Simulation summary

## Cu2 Nb4 O11 in C2/c
r2SCAN meta-GGA results
magnetic moment per atom: 0.0 μ_B/atom

## HgBe4Te5 in I-4m2
r2SCAN meta-GGA results
heat of formation: -0.4 eV/atom

## Pd5 Ti2 in C2/c
r2SCAN meta-GGA results
shear modulus of elasticity: 46 GPa
tensile modulus: 127 GPa

## Hf2 K1 S4 in P21/m, (2 0 1) slab
DFT (PBEsol) results
WF: 3.7 eV

## Ru7 Sb2 Si2 Zr4 in Cmm2, (0 1 0) slab
DFT (PBEsol) results
surface formation energy: 1.8 J/m^2

## PtSnTe in Pca21, (100) surface, slab: large
RPBE results
RPBE-calculated oxygen adsorption energy ΔE_O*: 1.48 eV
DFT-RPBE CO adsorption energy: -0.87 eV
RPBE adsorption energy of O relative to that of CO: 2.35 eV

## In1 Ir1 La1 in P63/mmc
r2SCAN meta-GGA results
heat of formation: -0.6 eV/atom

## Cs1 Fe1 Ge2 O6 in I41/a
r2SCAN+U results
shear modulus of elasticity: 17 GPa
tensile modulus: 45 GPa

## Ga2AlN3 in I-4m2, (116) surface
r2SCAN meta-GGA results
surface formation energy: 2.2 J/m^2

## Au1 Hg1 Ir1 Pt1 Zr2 in Amm2, (0 1 0) slab
r2SCAN meta-GGA results
surface formation energy: 1.3 J/m^2

## Co1 Rh3 in Pm-3m
r2SCAN meta-GGA results
heat of formation: 0.0 eV/atom

## Lu2InSi2 in Pbam
r2SCAN meta-GGA results
V/N: 20 Å³ per atom

## C8 Ta7 in Fm-3m
r2SCAN meta-GGA results
magnetic moment per atom: 0.0 μ_B/atom

## KAuC in Cmcm
r2SCAN meta-GGA results
ρ: 5.66 g/cm^3
atomisation energy per atom: 4.17 eV/atom
density of states at the Fermi level: 0.102 per eV per atom

## Hf2 K1 N5 Sc2 in R-3m
r2SCAN meta-GGA results
magnetic moment per atom: 0.0 μ_B/atom

## Cl4 H2 K6 O12 Pd1 Pt1 S4 in P1
an optimally tuned hybrid (PBE-based) results
SR exact-exchange weight from optimal tuning: 31.5 %
spatial spread of the Wannier orbital on which the hybrid functional is tuned: 2.31 Å²